DFT results

crystal; case; method; remark; result
the reaction TiBr4* → TiBr3* + Br* on Al-terminated γ-TiAl(110) precovered with 17.5 Al per nm²; 1.37 nm² cell; harmonic transition-state theory on rev-vdW-DF2; "this method missed its lab check on clean surfaces' barriers; may be too fast, as any rise to the separated fragments isn't counted"; "200 °C forward rate constant, log10(k/s⁻¹) 11.2; 300 °C forward rate constant, log10(k/s⁻¹) 11.5; 400 °C forward rate constant, log10(k/s⁻¹) 11.7; log10 of the probability of reaction per surface impingement from the gas at 300 °C 0.0"
SiH2I2(ads) → SiHI2(ads) + H(ads) on CoSi2(111) (Si termination, Co precoverage 5.4 nm⁻²); 1.12 nm² surface supercell; harmonic transition-state theory on r2SCAN+rVV10//rev-vdW-DF2; "the same calculation in rev-vdW-DF2 missed its lab check on clean surfaces' barriers; may include the slab's own magnetism; an adsorbed state may be short-lived; it may split as it lands; no saddle was found on the path"; "200 °C forward rate constant, log10(k/s⁻¹) 12.7; 300 °C forward rate constant, log10(k/s⁻¹) 13.0; 400 °C forward rate constant, log10(k/s⁻¹) 13.1"
reaction Rh(Cp)* + H* → Rh* + CpH* on Rh(100); -; harmonic transition-state theory on r2SCAN+rVV10//rev-vdW-DF2; "the same calculation in rev-vdW-DF2 missed its lab check on barriers; only an estimate, as no saddle converged"; "log10 of the forward rate constant in site⁻¹ s⁻¹ at 200 °C and unit coverages -3.4; log10 of the forward rate constant in site⁻¹ s⁻¹ at 300 °C and unit coverages -0.6; log10 of the forward rate constant in site⁻¹ s⁻¹ at 400 °C and unit coverages 1.3; log10 of the reverse rate constant in s⁻¹ at 300 °C, per site at unit coverages 3.5"
the reaction Mo((CH3)3CN)2(N(CH3)2)2* → Mo((CH3)3CN)(N(CH3)2)2* + (CH3)3CN* on Mo(321) precovered with 5.4 Si per nm²; 1.67 nm² cell; harmonic transition-state theory on optB88-vdW//rev-vdW-DF2; "the same calculation in rev-vdW-DF2 missed its lab check on clean surfaces' barriers; may be too fast, as any rise to the separated fragments isn't counted"; "200 °C forward rate constant, log10(k/s⁻¹) 5.3; 300 °C forward rate constant, log10(k/s⁻¹) 6.8; 400 °C forward rate constant, log10(k/s⁻¹) 7.8; log10 of the probability of reaction per surface impingement from the gas at 300 °C 0.0"
CH3OH* → CH3O* + H* on Ir(111) precovered with 9.7 O/nm²; 1.03 nm² surface supercell; harmonic transition-state theory on optB88-vdW//rev-vdW-DF2; "the same calculation in rev-vdW-DF2 missed its lab check on clean surfaces' barriers; the layer rearranges into a higher form than its reference, and a lower one may exist; the barrier may be too high, as the path starts above the reactants' lowest state; the search may have missed a lower arrangement of the layer"; "200 °C forward rate constant, log10(k/s⁻¹) -0.9; 300 °C forward rate constant, log10(k/s⁻¹) 1.4; 400 °C forward rate constant, log10(k/s⁻¹) 3.0; log10 of the reverse rate constant in s⁻¹ at 300 °C, per site at unit coverages 9.8"
CH3CCH* → CH3CC* + H* over the clean Al-terminated D023-ZrAl3(110) surface; -; harmonic transition-state theory on RPBE//rev-vdW-DF2; -; "200 °C forward rate constant, log10(k/s⁻¹) -3.7; 300 °C forward rate constant, log10(k/s⁻¹) -0.7; 400 °C forward rate constant, log10(k/s⁻¹) 1.4; log10 of the reverse rate constant in s⁻¹ at 300 °C, per site at unit coverages 5.2; log10 of the probability of reaction per surface impingement from the gas at 300 °C -5.4"
surface reaction SiIN(CH3)2* → N(CH3)2* + SiI* on tetragonal MoSi2(110) (Mo/Si termination); -; harmonic transition-state theory on rev-vdW-DF2; "this method missed its lab check on barriers; an adsorbate has partly split"; "200 °C forward rate constant, log10(k/s⁻¹) 3.1; 300 °C forward rate constant, log10(k/s⁻¹) 5.0; 400 °C forward rate constant, log10(k/s⁻¹) 6.3"
the reaction Ti(CH3CH(CH3)O)* + H* → Ti* + CH3CH(CH3)OH* on Si/Ti-terminated Ti5Si3(0001); -; harmonic transition-state theory on optB88-vdW//rev-vdW-DF2; "the same calculation in rev-vdW-DF2 missed its lab check on barriers; the program warned about an electronic state; the saddle is only one stage's, and another may be higher; DFT didn't follow the whole path"; "log10 of the forward rate constant in site⁻¹ s⁻¹ at 200 °C and unit coverages -14.1; log10 of the forward rate constant in site⁻¹ s⁻¹ at 300 °C and unit coverages -9.0; log10 of the forward rate constant in site⁻¹ s⁻¹ at 400 °C and unit coverages -5.6; log10 of the reverse rate constant in s⁻¹ at 300 °C, per site at unit coverages 13.1"
reaction TaI* → Ta* + I* on Al-terminated Al3Ta(110) precovered with 9.3 C per nm²; 1.4 nm² surface supercell; harmonic transition-state theory on optB88-vdW//rev-vdW-DF2; "the same calculation in rev-vdW-DF2 missed its lab check on clean surfaces' barriers; the surface itself rearranges; the layer rearranges into a lower form than its reference; the layer has a lower arrangement that the search missed; counts from the reactant's rearranged layer; the search may have missed a lower arrangement of the layer; may include a further rebuilding of the surface"; "200 °C forward rate constant, log10(k/s⁻¹) 5.7; 300 °C forward rate constant, log10(k/s⁻¹) 6.9; 400 °C forward rate constant, log10(k/s⁻¹) 7.7"
NH3(ads) → NH2(ads) + H(ads) on NbSi2(10-12) (Si termination, N precoverage 5.9 nm⁻²); 1.53 nm² surface supercell; harmonic transition-state theory on RPBE//rev-vdW-DF2; "the surface itself rearranges; the layer rearranges into a lower form than its reference; an adsorbed state may be short-lived; the layer has a lower arrangement that the search missed; counts from the reactant's rearranged layer; the top may be too high, as its layer is in a higher form than the reactant's"; "200 °C forward rate constant, log10(k/s⁻¹) -0.1; 300 °C forward rate constant, log10(k/s⁻¹) 2.0; 400 °C forward rate constant, log10(k/s⁻¹) 3.5"
reaction Hf(CpH)(NH2)CpCl* → Hf(CpH)(NH2)(Cp)* + Cl* on Hf/N-terminated HfN(100); -; harmonic transition-state theory on optB88-vdW//rev-vdW-DF2; the same calculation in rev-vdW-DF2 missed its lab check on barriers; "200 °C forward rate constant, log10(k/s⁻¹) 10.0; 300 °C forward rate constant, log10(k/s⁻¹) 10.6; 400 °C forward rate constant, log10(k/s⁻¹) 10.9; log10 of the reverse rate constant in s⁻¹ at 300 °C, per site at unit coverages 9.7"
reaction SiH3N(CH3)2* → SiH2N(CH3)2* + H* on Si-terminated PtSi(011) (axes b < a < c) precovered with 3.8 CH3 per nm²; 1.58 nm² surface supercell; harmonic transition-state theory on rev-vdW-DF2; "this method missed its lab check on clean surfaces' barriers; may be too fast, as any rise to the separated fragments isn't counted"; "200 °C forward rate constant, log10(k/s⁻¹) 8.3; 300 °C forward rate constant, log10(k/s⁻¹) 9.0; 400 °C forward rate constant, log10(k/s⁻¹) 9.5"
the reaction TiI4* → TiI3* + I* on Al-terminated Al3Ti(110) precovered with 17.9 Ti per nm²; 1.4 nm² cell; harmonic transition-state theory on RPBE//rev-vdW-DF2; "the program warned about an electronic state; it may split as it lands; may be too fast, as any rise to the separated fragments isn't counted"; "200 °C forward rate constant, log10(k/s⁻¹) 12.2; 300 °C forward rate constant, log10(k/s⁻¹) 12.3; 400 °C forward rate constant, log10(k/s⁻¹) 12.3"
reaction Al(N(CH3)2)(iPr-amd)* → Al(iPr-amd)* + N(CH3)2* on Al-terminated Ni2Al3(10-11); iPr-amd: N,N'-diisopropylacetamidinate; harmonic transition-state theory on optB88-vdW//rev-vdW-DF2; the same calculation in rev-vdW-DF2 missed its lab check on barriers; "200 °C forward rate constant, log10(k/s⁻¹) 4.7; 300 °C forward rate constant, log10(k/s⁻¹) 6.1; 400 °C forward rate constant, log10(k/s⁻¹) 7.0; log10 of the reverse rate constant in s⁻¹ at 300 °C, per site at unit coverages 6.3"
dmpd (2,4-dimethylpentadienyl) H-loss step Ru(dmpd)2* → Ru(CH3C(CH2)CHC(CH2)CH2)(dmpd)* + H* on Ru(10-15) precovered with 5.9 CO per nm²; 1.69 nm² cell, dmpd: 2,4-dimethylpentadienyl; harmonic transition-state theory on RPBE//rev-vdW-DF2; "may be too fast, as any rise to the separated fragments isn't counted; the reactant is unbound in this method, so this means little"; "200 °C forward rate constant, log10(k/s⁻¹) 9.3; 300 °C forward rate constant, log10(k/s⁻¹) 10.0; 400 °C forward rate constant, log10(k/s⁻¹) 10.4"
the reaction Ir(acac)(CO)* → Ir(acac)* + CO* on Si-terminated IrSi(011) (axes b < a < c); acac: acetylacetonate; harmonic transition-state theory on optB88-vdW//rev-vdW-DF2; the same calculation in rev-vdW-DF2 missed its lab check on barriers; "200 °C forward rate constant, log10(k/s⁻¹) -3.0; 300 °C forward rate constant, log10(k/s⁻¹) -0.3; 400 °C forward rate constant, log10(k/s⁻¹) 1.6"
CH3C(ads) → CH3(ads) + C(ads) on the mixed Al/Cu-terminated θ-CuAl2(101) surface; -; harmonic transition-state theory on RPBE//rev-vdW-DF2; -; "200 °C forward rate constant, log10(k/s⁻¹) -4.6; 300 °C forward rate constant, log10(k/s⁻¹) -1.5; 400 °C forward rate constant, log10(k/s⁻¹) 0.7"
F elimination from adsorbed TaF5 to adsorbed TaF4 on Si-terminated TaSi2(10-12) already carrying 15.7 F/nm²; 1.53 nm² surface supercell; harmonic transition-state theory on r2SCAN+rVV10//rev-vdW-DF2; "the same calculation in rev-vdW-DF2 missed its lab check on clean surfaces' barriers; the surface itself rearranges; the layer rearranges into a lower form than its reference; an adsorbed state may be short-lived; it may split as it lands; the layer has a lower arrangement that the search missed; counts from the reactant's rearranged layer; the search may have missed a lower arrangement of the layer; may include a further rebuilding of the surface; may be too fast, as any rise to the separated fragments isn't counted"; "200 °C forward rate constant, log10(k/s⁻¹) 5.5; 300 °C forward rate constant, log10(k/s⁻¹) 6.7; 400 °C forward rate constant, log10(k/s⁻¹) 7.5"
the reaction Si2H6* → SiH3SiH2* + H* on Ni-terminated δ-Ni2Si(100) (axes b < a < c) precovered with 2.9 PF3 per nm²; 1.05 nm² cell; harmonic transition-state theory on r2SCAN+rVV10//rev-vdW-DF2; "the same calculation in rev-vdW-DF2 missed its lab check on clean surfaces' barriers; the layer rearranges into a higher form than its reference, and a lower one may exist; it may split as it lands"; "200 °C forward rate constant, log10(k/s⁻¹) 13.0; 300 °C forward rate constant, log10(k/s⁻¹) 13.1; 400 °C forward rate constant, log10(k/s⁻¹) 13.1"
reaction cyclo[CH2CH2CH2CH2CH]* → cyclo[CH2CH2CH2CHCH]* + H* on Mo/N-terminated β-Mo2N(001); -; harmonic transition-state theory on optB88-vdW//rev-vdW-DF2; the same calculation in rev-vdW-DF2 missed its lab check on barriers; "200 °C forward rate constant, log10(k/s⁻¹) 8.6; 300 °C forward rate constant, log10(k/s⁻¹) 9.3; 400 °C forward rate constant, log10(k/s⁻¹) 9.8; log10 of the reverse rate constant in s⁻¹ at 300 °C, per site at unit coverages 5.7"
the reaction Ni(EtCp)2* → Ni(cyclo[C(CHCH3)CHCHCHCH])(EtCp)* + H* on Ni/Si-terminated NiSi(111) precovered with 7.8 Ni per nm²; 1.54 nm² cell; harmonic transition-state theory on optB88-vdW//rev-vdW-DF2; "the same calculation in rev-vdW-DF2 missed its lab check on clean surfaces' barriers; an adsorbate's ring lies on the surface, and has nearly left its metal; may be too fast, as any rise to the separated fragments isn't counted"; "200 °C forward rate constant, log10(k/s⁻¹) 6.5; 300 °C forward rate constant, log10(k/s⁻¹) 7.8; 400 °C forward rate constant, log10(k/s⁻¹) 8.7"
Si3H8* dissociation to SiH3SiHSiH3* + H* on the Co/Si termination of CoSi(100), EtCp-precovered at 1.9 nm⁻²; 1.56 nm² surface supercell; harmonic transition-state theory on optB88-vdW//rev-vdW-DF2; "the same calculation in rev-vdW-DF2 missed its lab check on clean surfaces' barriers; it may split as it lands; the barrier may be too high, as the path starts above the reactants' lowest state"; "200 °C forward rate constant, log10(k/s⁻¹) 8.1; 300 °C forward rate constant, log10(k/s⁻¹) 9.0; 400 °C forward rate constant, log10(k/s⁻¹) 9.7"
the reaction WOCl4* → WOCl3* + Cl* on Si-terminated tetragonal WSi2(112) precovered with 18.5 W per nm²; 1.24 nm² cell; harmonic transition-state theory on rev-vdW-DF2; "this method missed its lab check on clean surfaces' barriers; an adsorbed state may be short-lived; it may split as it lands; the layer is metastable; may be too fast, as any rise to the separated fragments isn't counted; further bonds break past the saddle"; "200 °C forward rate constant, log10(k/s⁻¹) 11.5; 300 °C forward rate constant, log10(k/s⁻¹) 11.7; 400 °C forward rate constant, log10(k/s⁻¹) 11.9"
the reaction Al(CH3CH(CH2)CH3)2(Cp)* → Al(CH3CH(CH2)CH3)(Cp)* + CH3CH(CH2)CH3* on Al-terminated NiAl(100); -; harmonic transition-state theory on RPBE//rev-vdW-DF2; "a bond is so stretched that an adsorbate may be little more than its pieces; an adsorbate's ring lies on the surface, and has nearly left its metal"; "200 °C forward rate constant, log10(k/s⁻¹) 2.7; 300 °C forward rate constant, log10(k/s⁻¹) 4.4; 400 °C forward rate constant, log10(k/s⁻¹) 5.5"
reaction RhCl(CO)2* → RhCl(CO)* + CO* on Si-terminated MnP-type RhSi(011) (axes b < a < c) precovered with 7.6 I per nm²; 1.58 nm² surface supercell; harmonic transition-state theory on RPBE//rev-vdW-DF2; "the layer rearranges into a higher form than its reference, and a lower one may exist; may be too fast, as any rise to the separated fragments isn't counted"; "200 °C forward rate constant, log10(k/s⁻¹) -15.1; 300 °C forward rate constant, log10(k/s⁻¹) -10.6; 400 °C forward rate constant, log10(k/s⁻¹) -7.4; log10 of the reactive uptake coefficient at 300 °C, excluding site blocking by the layer -25.7"
dissociation of adsorbed SiF4 into SiF3* and F* on the Ru/Si-terminated (110) surface of CsCl-type RuSi at a Cl precoverage of 3.1 nm⁻²; 0.97 nm² surface supercell; harmonic transition-state theory on r2SCAN+rVV10//rev-vdW-DF2; "the same calculation in rev-vdW-DF2 missed its lab check on clean surfaces' barriers; DFT didn't follow the whole path"; "200 °C forward rate constant, log10(k/s⁻¹) 3.4; 300 °C forward rate constant, log10(k/s⁻¹) 4.9; 400 °C forward rate constant, log10(k/s⁻¹) 6.0; log10 of the reverse rate constant in s⁻¹ at 300 °C, per site at unit coverages 2.3; log10 of the reactive uptake coefficient at 300 °C, excluding site blocking by the layer -7.4"
the reaction Sc(CH3NCH2)(N(CH3)2)* → Sc(N(CH3)2)* + CH3NCH2* on Sc/Si-terminated ScSi(010) (axes c < a < b); -; harmonic transition-state theory on RPBE//rev-vdW-DF2; -; "200 °C forward rate constant, log10(k/s⁻¹) -8.5; 300 °C forward rate constant, log10(k/s⁻¹) -4.7; 400 °C forward rate constant, log10(k/s⁻¹) -2.0; log10 of the reverse rate constant in s⁻¹ at 300 °C, per site at unit coverages 7.2"
formation of SiH3SiH2* and SiH3* from Si3H8* on the Si-terminated (110) face of Mo3Si precoated with silicon at 8.9 at./nm²; 1.35 nm² surface supercell; harmonic transition-state theory on rev-vdW-DF2; this method missed its lab check on clean surfaces' barriers; "200 °C forward rate constant, log10(k/s⁻¹) 3.7; 300 °C forward rate constant, log10(k/s⁻¹) 5.1; 400 °C forward rate constant, log10(k/s⁻¹) 6.1; log10 of the reverse rate constant in s⁻¹ at 300 °C, per site at unit coverages -4.6; log10 of the probability of reaction per surface impingement from the gas at 300 °C -6.3"
dissociation of adsorbed AlH2(acac) into adsorbed AlH2 and adsorbed acetylacetonate on the (0001) surface of Co; acac: acetylacetonate; harmonic transition-state theory on RPBE//rev-vdW-DF2; "the path may rise further; only an estimate, as no saddle converged; a reactant or product has no intact minimum; the reactant is unbound in this method, so this means little"; "200 °C forward rate constant, log10(k/s⁻¹) 1.7; 300 °C forward rate constant, log10(k/s⁻¹) 3.5; 400 °C forward rate constant, log10(k/s⁻¹) 4.7"
elementary step CH3C(CH2)(CH3)NH2* + * → CH3C(CH2)2NH2* + H* on Pt(111); -; harmonic transition-state theory on rev-vdW-DF2; this method missed its lab check on barriers; "200 °C forward rate constant, log10(k/s⁻¹) 6.4; 300 °C forward rate constant, log10(k/s⁻¹) 7.4; 400 °C forward rate constant, log10(k/s⁻¹) 8.2; log10 of the reverse rate constant in s⁻¹ at 300 °C, per site at unit coverages 4.3"
the reaction RuCl4* → RuCl3* + Cl* on Al-terminated RuAl(100) precovered with 14.9 Al per nm²; 1.07 nm² cell; harmonic transition-state theory on rev-vdW-DF2; "this method missed its lab check on clean surfaces' barriers; an adsorbed state may be short-lived; the saddle has no imaginary mode on a rigid slab; the layer is metastable; the saddle is mainly another motion than the bond's breaking; may be too fast, as any rise to the separated fragments isn't counted"; "200 °C forward rate constant, log10(k/s⁻¹) 11.6; 300 °C forward rate constant, log10(k/s⁻¹) 11.8; 400 °C forward rate constant, log10(k/s⁻¹) 11.9"